DFT results

1. reaction Ti(CH3NCH2)(N(CH3)2)Cl2* → Ti(N(CH3)2)Cl2* + CH3NCH2* on N/Ti-terminated TiN(100): harmonic transition-state theory on rev-vdW-DF2 (remark: this method missed its lab check on barriers) log10(k_1/s⁻¹), forward step, T = 200 °C 1.7, log10(k_1/s⁻¹), forward step, T = 300 °C 3.9, log10(k_1/s⁻¹), forward step, T = 400 °C 5.3, log10(k_rev/s⁻¹) at 300 °C, per site at unit coverages 11.4
2. the reaction C2H2* → 2 CH* on Rh(111) precovered with 15.9 Si per nm², 1.01 nm² cell: harmonic transition-state theory on r²SCAN+rVV10//rev-vdW-DF2 (remark: the same calculation in rev-vdW-DF2 missed its lab check on clean surfaces' barriers; the slab's lower magnetic state isn't used) log10(k_1/s⁻¹), forward step, T = 200 °C 2.9, log10(k_1/s⁻¹), forward step, T = 300 °C 4.7, log10(k_1/s⁻¹), forward step, T = 400 °C 5.9, log10(k_rev/s⁻¹) at 300 °C, per site at unit coverages -0.8, log10 of the reactive sticking coefficient at 300 °C 0.0
3. Al(C2H5)(ad) + H(ad) → Al(ad) + C2H6(ad) on Al/Ir-terminated IrAl(110): harmonic transition-state theory on optB88-vdW//rev-vdW-DF2 (remark: the same calculation in rev-vdW-DF2 missed its lab check on barriers) log10(k_f/s⁻¹) at 200 °C, per site at unit coverages -7.7, log10(k_f/s⁻¹) at 300 °C, per site at unit coverages -4.2, log10(k_f/s⁻¹) at 400 °C, per site at unit coverages -1.7, log10(k_rev/s⁻¹) at 300 °C, per site at unit coverages 2.5
4. the reaction Ta(NH)I4* → TaI4* + NH* on N-terminated ε-TaN(10-11): harmonic transition-state theory on rev-vdW-DF2 (remark: this method missed its lab check on barriers) log10(k_1/s⁻¹), forward step, T = 200 °C 0.2, log10(k_1/s⁻¹), forward step, T = 300 °C 2.3, log10(k_1/s⁻¹), forward step, T = 400 °C 3.8, log10(k_rev/s⁻¹) at 300 °C, per site at unit coverages 0.4
5. Al(N(CH3)2)2Cl* → Al(N(CH3)2)2* + Cl* on the Al-terminated γ-TiAl(110) surface: harmonic transition-state theory on RPBE//rev-vdW-DF2 log10(k_1/s⁻¹), forward step, T = 200 °C 9.0, log10(k_1/s⁻¹), forward step, T = 300 °C 9.7, log10(k_1/s⁻¹), forward step, T = 400 °C 10.2, log10(k_rev/s⁻¹) at 300 °C, per site at unit coverages 10.4, log10 of the reactive sticking coefficient at 300 °C 0.0
6. fragmentation of adsorbed AlH2(CH3) into AlH2 and CH3 adspecies on Al-terminated Al3Ti(110): harmonic transition-state theory on rev-vdW-DF2 (remark: this method missed its lab check on barriers) log10(k_1/s⁻¹), forward step, T = 200 °C 7.1, log10(k_1/s⁻¹), forward step, T = 300 °C 8.1, log10(k_1/s⁻¹), forward step, T = 400 °C 8.8, log10(k_rev/s⁻¹) at 300 °C, per site at unit coverages 11.7, log10 of the reactive sticking coefficient at 300 °C 0.0
7. splitting of chemisorbed SiHI into adsorbed SiH and an iodine adatom on Si-terminated C54-type TiSi2(111): harmonic transition-state theory on r²SCAN+rVV10//rev-vdW-DF2 (remark: the same calculation in rev-vdW-DF2 missed its lab check on barriers) log10(k_1/s⁻¹), forward step, T = 200 °C 7.6, log10(k_1/s⁻¹), forward step, T = 300 °C 8.5, log10(k_1/s⁻¹), forward step, T = 400 °C 9.1, log10(k_rev/s⁻¹) at 300 °C, per site at unit coverages 8.2
8. the reaction Al(CH3)2ClI* → Al(CH3)ClI* + CH3* on Al/Sc-terminated Al3Sc(111): harmonic transition-state theory on RPBE//rev-vdW-DF2 (remark: a lower path, on which other bonds change too, may exist; the saddle is mainly another motion than the bond's breaking) log10(k_1/s⁻¹), forward step, T = 200 °C -1.0, log10(k_1/s⁻¹), forward step, T = 300 °C 1.2, log10(k_1/s⁻¹), forward step, T = 400 °C 2.7, log10(k_rev/s⁻¹) at 300 °C, per site at unit coverages 0.4
9. surface reaction WO(CH3)Cl3_ads → WOCl3_ads + CH3_ads over W(110): harmonic transition-state theory on RPBE//rev-vdW-DF2 (remark: no saddle, as the path falls straight to the products; further bonds break past the saddle) log10(k_1/s⁻¹), forward step, T = 200 °C 12.8, log10(k_1/s⁻¹), forward step, T = 300 °C 12.9, log10(k_1/s⁻¹), forward step, T = 400 °C 13.0, log10(k_rev/s⁻¹) at 300 °C, per site at unit coverages 1.0
10. surface reaction COOH_ads → CO_ads + OH_ads over Ir(211): harmonic transition-state theory on optB88-vdW//rev-vdW-DF2 (remark: the same calculation in rev-vdW-DF2 missed its lab check on barriers) log10(k_1/s⁻¹), forward step, T = 200 °C 9.6, log10(k_1/s⁻¹), forward step, T = 300 °C 10.3, log10(k_1/s⁻¹), forward step, T = 400 °C 10.8, log10(k_rev/s⁻¹) at 300 °C, per site at unit coverages 0.0
11. surface reaction RuO3(OH)_ads → RuO3_ads + OH_ads over Ru(0001): harmonic transition-state theory on r²SCAN+rVV10//rev-vdW-DF2 (remark: the same calculation in rev-vdW-DF2 missed its lab check on barriers) log10(k_1/s⁻¹), forward step, T = 200 °C 11.3, log10(k_1/s⁻¹), forward step, T = 300 °C 11.6, log10(k_1/s⁻¹), forward step, T = 400 °C 11.9, log10(k_rev/s⁻¹) at 300 °C, per site at unit coverages 7.7
12. CH3CCHCCH3* dissociation to CH3CCHCCH2* + H* on the RhAl(110) surface exposing both Al and Rh: harmonic transition-state theory on optB88-vdW//rev-vdW-DF2 (remark: the same calculation in rev-vdW-DF2 missed its lab check on barriers) log10(k_1/s⁻¹), forward step, T = 200 °C 8.2, log10(k_1/s⁻¹), forward step, T = 300 °C 8.7, log10(k_1/s⁻¹), forward step, T = 400 °C 9.1, log10(k_rev/s⁻¹) at 300 °C, per site at unit coverages 7.5